First-principles data

AuZn7 in Fm-3m, cubic
functional: r2SCAN
principal component of the electric field gradient at the gold site: 0.00 ×10²¹ V/m²

In2Sn in I4/mmm, tetragonal
functional: r2SCAN
principal component of the electric field gradient at the indium site: 3.19 ×10²¹ V/m²
EFG asymmetry parameter η at the In site: 0.00
In quadrupolar coupling magnitude: 59.5 MHz
highest NQR transition frequency for In: 9.92 MHz
principal component of the electric field gradient at the tin site: 3.93 ×10²¹ V/m²
EFG asymmetry parameter η at the Sn site: 0.00

FeSc2VO6 in P1
functional: r2SCAN+U
principal component of the electric field gradient at the iron site: 14.8 ×10²¹ V/m²
EFG asymmetry parameter η at the Fe site: 0.22
principal component of the electric field gradient at the vanadium site: 5.87 ×10²¹ V/m²
EFG asymmetry parameter η at the V site: 0.34
V quadrupolar coupling magnitude: 7.38 MHz
highest NQR transition frequency for V: 1.56 MHz

LaYPtGa in Amm2, orthorhombic
functional: r2SCAN
principal component of the electric field gradient at the gallium site: -1.16 ×10²¹ V/m²
EFG asymmetry parameter η at the Ga site: 0.67
Ga quadrupolar coupling magnitude: 4.79 MHz
highest NQR transition frequency for Ga: 2.57 MHz